AuCu2VSe4 (P-42m); HISS+SOC; calculated bandgap 1.69 eV
rhombohedral CdAl$_{4}$As$_{4}$S (#160), +0.75% biaxial strain in the (0001) plane; DFT (PBEsol); lowest optical phonon frequency at Γ (imaginary shown as negative) 39.16 cm-1; average κ$_{L}$ at 300 K 16.65 W m⁻¹ K⁻¹; lattice thermal conductivity κ$_{⊥}$ (normal to c) at 300 K 21.29 W m⁻¹ K⁻¹; average lattice thermal conductivity of the isotopically pure crystal at 300 K 16.86 W m⁻¹ K⁻¹
SrAlInSnO6 (R3), +1% biaxial strain in the (11-20) plane; DFT (r2SCAN); lowest optical phonon frequency at Γ (imaginary shown as negative) 98.73 cm-1; average electronic part of the relative permittivity 3.197; polarization-averaged long-wavelength refractive index 1.788
orthorhombic ordered Zn$_{0.5}$Cd$_{0.5}$Cl$_{2}$ (#17); DD-RSH-CAM; calculated lowest direct band-gap energy E$_{dir}$ 6.879 eV